Computed values

r²SCAN predicts that CeNiBC in P4/nmm has a formation energy of -0.50 eV atom⁻¹.

r²SCAN gives G-phase Ti6Ni7Al16 a formation energy of -0.60 eV atom⁻¹.

r²SCAN+U predicts that LiVF5·H2O in C2 (remark: the magnetic order is undecided) has a maximum local moment m_max of 0.77 Bohr magnetons, a saturation magnetisation μ_0M_s of 0.10 T and an energy by which FM order is favored over the best competing order of 0.0 meV per magnetic atom.

r²SCAN gives a (111)-oriented surface of Na2ZnSi2O6 in Fdd2 a surface energy γ of 1.13 J/m2.

r²SCAN gives La3Ni4Ga4 in I-43m a maximum local moment m_max of 0.25 Bohr magnetons, a saturation magnetisation μ_0M_s of 0.07 T, a magnitude of the spin polarization at the Fermi level of 66 % and an energy by which FM order is favored over the best competing order of 7 meV per magnetic atom.

r²SCAN gives La12Ni6Zn in Im-3 an incompressibility of 38 GPa.

r²SCAN predicts that a (112)-oriented surface of ZrNiZn4 in Cmcm (no spin) has a surface energy γ of 1.46 J/m2.

r²SCAN gives the (11-21) surface of SrCu6As4 in P-6m2 a surface energy γ of 0.48 J/m2.

r²SCAN+rVV10 gives HgCd4Te5 in I-4 a shear modulus of 14 GPa and a tensile modulus of 37 GPa.

r²SCAN+rVV10 gives the (0001) surface of SbS in P-3m1 a work function of 5.11 eV.

r²SCAN+rVV10 gives Ca5O4(OH)2 in P-3m1 an atomic volume of 12.6 A^3/atom.

r²SCAN+U gives O3-sodium chromite in R-3m a theoretical minimum direct band gap of 3.37 eV.

r²SCAN predicts that a (112)-oriented surface of BaCo5As3 in Cmcm has a surface energy γ of 1.18 J/m2.

HSE06 gives monoclinic yttrium oxyhydroxide a theoretical band gap of 5.78 eV.

HSE06 with spin-orbit coupling gives Tl2Ag2GeTe4 in Fmm2 an offset of the lowest direct bandgap above the fundamental bandgap (HSE06 hybrid functional with spin–orbit interaction) of 0.20 eV, a HSE06 band gap reduction due to spin-orbit coupling of 0.17 eV and a HSE06 band gap without SOC of 0.53 eV.

r²SCAN gives Tl3AlF6 in R-3 a shear modulus of 5 GPa and a tensile modulus of 15 GPa.

r²SCAN predicts that silver aluminum disulfide in P3m1 (remark: the crystal is unstable) has a reaction energy for loss of solid sulfur of 0.49 eV per S atom.

HSE06 predicts that half-Heusler YNiSb has a theoretical minimum direct band gap of 1.50 eV.

r²SCAN gives Y3CuO in Cmcm (no spin) a volumetric mass density of 5.64 g/cm³, an atomisation energy per atom of 5.17 eV atom⁻¹ and a density of states at the Fermi level of 0.795 per eV per atom.

HSE06 predicts that Cu2B2Se3S in C2 has a theoretical minimum direct band gap of 2.36 eV and a theoretical band gap with SOC of 2.34 eV.

r²SCAN predicts that a (112)-oriented surface of NiRh3 in I4/mmm has a work function of 4.99 eV.

r²SCAN predicts that CuAlGeTe4 in I-4 has a volumetric mass density of 5.37 g/cm³, a decomposition energy (negative if stable) of -3 meV/atom and an atomisation energy per atom of 3.19 eV atom⁻¹.

G0W0 from r²SCAN predicts that Ca2Ti3O8 in C2/m has a theoretical G0W0+SOC direct band gap of 5.07 eV and a lowest direct bandgap relative to the fundamental bandgap (one-shot GW with spin-orbit interaction) of 0.18 eV.

r²SCAN with spin-orbit coupling, self-consistent predicts that Fe3Co4 in I4/mmm has a MCA constant K from self-consistent r2SCAN calculations of -0.18 MJ/m³ and a MAE per magnetic atom (r2SCAN, self-consistent) of -0.013 meV.

r²SCAN predicts that Co2Sc2O3Se2 in Immm has a formation energy of -2.00 eV atom⁻¹.

r²SCAN gives RbNa2BO3 in Pmmn a volumetric mass density of 3.32 g/cm³, a decomposition energy (negative if stable) of -31 meV/atom and an atomisation energy per atom of 4.66 eV atom⁻¹.

HSE06 gives Na2Pb3S4 in C2/m a theoretical band gap of 2.04 eV.

r²SCAN gives LiNbO3-type LiUO3 a volumetric mass density of 7.62 g/cm³, a decomposition energy (negative if stable) of -33 meV/atom and an atomisation energy per atom of 6.30 eV atom⁻¹.

r²SCAN predicts that Ru3Al2Si in Cmmm has a volumetric mass density of 8.28 g/cm³, a decomposition energy (negative if stable) of -4 meV/atom, an atomisation energy per atom of 5.88 eV atom⁻¹ and a density of states at the Fermi level of 0.58 per eV per atom.

HSE06 gives triclinic hilgardite (Ca2B5O9Cl·H2O) in P1 a theoretical band gap of 6.92 eV.

the RPA on the spins' coupling (on r²SCAN+U's orbitals) gives CaCo4(TeO3)4Br2 in C2/c (remark: too small to rank the orders) an E_AFM − EFM (RPA) of -3 meV per magnetic atom.

r²SCAN gives Y3Sc2Sb3 in P6_3/mcm an incompressibility of 72 GPa.